## B3NPAs (space group Cm, No. 8), neutral N antisite on the As site (N_As), periodic cell with 24 atoms
HISS results
N(E) within ~0.4 eV of EF: 0.006 states/eV per atom

## ScZrGa4 (space group F-43m, No. 216)
MS1 results
N(E) within ~0.4 eV of EF: 0.396 states/eV per atom

## UCuAs2 (space group P4/nmm, No. 129), Ag atom occupying a Cu lattice site (Ag_Cu), 1 out of 8
LDA results
N(E) within ~0.4 eV of EF: 1.646 states/eV per atom
spin polarization near EF: 72.62 %
total spin moment per cell: 17.09 μB
maximum site-projected spin moment: 1.861 μB

## Rb2TcF6 (space group P-3m1, No. 164), neutral Li interstitial (Li_i), periodic cell with 27 atoms
PBEsol results
remark: doubtful: the average over energy may be far from the value at the Fermi level itself, and can even change the other way
N(E) within ~0.4 eV of EF: 0.895 states/eV per atom

## MgPt6Sn (space group P4/mmm, No. 123), neutral Pt antisite on the Sn site (Pt_Sn), periodic cell with 32 atoms
r²SCAN+rVV10 results
N(E) within ~0.4 eV of EF: 0.761 states/eV per atom

## MoSiC2 (space group P1), neutral Si vacancy (site 1 of 3), 24-atom cell
OFR2 results
N(E) within ~0.4 eV of EF: 0.442 states/eV per atom

## Zr3TiIn3Se8 (space group R-3m)
vdW-DF3-opt1 results
N(E) within ~0.4 eV of EF: 0.538 states/eV per atom

## RhCoZnGa (space group F-43m)
LDA results
N(E) within ~0.4 eV of EF: 0.633 states/eV per atom

## Mo4NiCuAl10 (space group Pmmm, No. 47)
r²SCAN+rVV10 results
N(E) within ~0.4 eV of EF: 0.423 states/eV per atom

## TiCuAl (space group Amm2, No. 38), Ag atom occupying a Cu lattice site (Ag_Cu) (site 2 of 3), 1 out of 12
r2SCAN results
N(E) within ~0.4 eV of EF: 0.514 states/eV per atom
spin polarization near EF: -2.60 %
total spin moment per cell: 15.93 μB
maximum site-projected spin moment: 1.208 μB

## Ca3Ni4Sn4 (space group I-43m)
PBEsol results
N(E) within ~0.4 eV of EF: 0.619 states/eV per atom

## CaPdAl6 (space group P4/mmm), In substituting for Pd, 1 in 4
rMS-RPBEl results
N(E) within ~0.4 eV of EF: 0.250 states/eV per atom

## Zr4Ta2Si3C2 (space group C2, No. 5)
BEEF-vdW results
N(E) within ~0.4 eV of EF: 0.434 states/eV per atom
alloy formation enthalpy from the C2/m parent compounds Zr4Ta2C5 and Zr4Ta2Si5: 191.5 meV atom⁻¹

## TiNb3 (space group Fm-3m, No. 225), Zr atom occupying a Ti lattice site (Zr_Ti), 1 out of 8
v2-sregTM results
N(E) within ~0.4 eV of EF: 1.637 states/eV per atom

## La2Pd3Zn6 (space group P31m)
r²SCAN+SOC results
N(E) within ~0.4 eV of EF: 0.477 states/eV per atom

## Zr4IrPt (space group P4/mcc), neutral Ir vacancy, 24-atom cell
HSEsol results
remark: doubtful: the average over energy may be far from the value at the Fermi level itself, and can even change the other way
N(E) within ~0.4 eV of EF: 0.918 states/eV per atom

## Ca2MgPt4Ge3 (space group C222, No. 21)
r2SCAN results
N(E) within ~0.4 eV of EF: 0.464 states/eV per atom

## La2TiIr3Si4 (space group C222, No. 21), As atom occupying a Si lattice site (As_Si) (site 2 of 3), 1 out of 12
r2SCAN results
N(E) within ~0.4 eV of EF: 0.591 states/eV per atom

## Hf4TaSe10 (space group P-3m1)
rVV10 results
N(E) within ~0.4 eV of EF: 0.244 states/eV per atom
isotropic shear modulus μ (Hill approximation): 23.96 GPa
modulus of elasticity (Hill average): 59.13 GPa
elastic stiffness c11: 113.1 GPa
elastic stiffness c12: 24.74 GPa
elastic stiffness c13: 11.89 GPa

## WVS2Se2 (space group P1, No. 1), Bi atom occupying a S lattice site (Bi_S) (site 4 of 4), 1 out of 8
rVV10 results
remark: doubtful: the cells may differ in a second way, such as a distortion that only some of them made, so their differences needn't come from the stated change
N(E) within ~0.4 eV of EF: 0.597 states/eV per atom

## CaCu4In (space group F-43m, No. 216), Zr atom occupying a Ca lattice site (Zr_Ca), 1 out of 4
PBEsol results
N(E) within ~0.4 eV of EF: 0.358 states/eV per atom

## hexagonal zirconium(II) oxide, Ru atom occupying a Zr lattice site (Ru_Zr) (6-fold site), 1 out of 18
HSE06 results
N(E) within ~0.4 eV of EF: 0.166 states/eV per atom

## CaCdO2 (space group P4/mmm)
HSE06 results
N(E) within ~0.4 eV of EF: 0.034 states/eV per atom

## Mg7In (space group Fm-3m, No. 225), neutral Mg vacancy defect (Vac_Mg) (next to 12 Mg), periodic cell with 64 atoms
r2SCAN results
N(E) within ~0.4 eV of EF: 0.395 states/eV per atom

## D019 Ti3In (space group P6_3/mmc, No. 194), Pb atom occupying an In lattice site (Pb_In), 1 out of 6
r²SCAN+SOC results
N(E) within ~0.4 eV of EF: 1.079 states/eV per atom

## AsP (space group R-3m, No. 166)
rVV10 results
N(E) within ~0.4 eV of EF: 0.167 states/eV per atom

## YNbN2 (space group Pnma)
OFR2 results
N(E) within ~0.4 eV of EF: 0.274 states/eV per atom

## monoclinic Nb6C5 (space group C2/m, No. 12), Pb atom occupying a Nb lattice site (Pb_Nb) (site 2 of 2), 1 out of 18
TM results
N(E) within ~0.4 eV of EF: 0.361 states/eV per atom

## cubic Laves phase YCo2, Sr atom occupying an Y lattice site (Sr_Y), 25% Sr doping
PBEsol results
N(E) within ~0.4 eV of EF: 1.202 states/eV per atom
spin polarization near EF: -59.68 %
total spin moment per cell: 8.222 μB
maximum site-projected spin moment: 1.270 μB

## VReMoO8 (space group P3m1, No. 156)
rev-vdW-DF2 results
N(E) within ~0.4 eV of EF: 0.311 states/eV per atom
spin polarization near EF: 61.86 %
maximum site-projected spin moment: 1.438 μB
alloy formation enthalpy from the P-3m1 parent compounds VMo2O8 and VRe2O8: -8.127 meV atom⁻¹

## HfTaWSn (space group Pm, No. 6)
mBEEF results
N(E) within ~0.4 eV of EF: 0.596 states/eV per atom

## SrPdAuSn2 (space group Cmme, No. 67), Sb atom occupying a Sn lattice site (Sb_Sn) (4-fold site), 1 out of 12
PBEsol results
N(E) within ~0.4 eV of EF: 0.428 states/eV per atom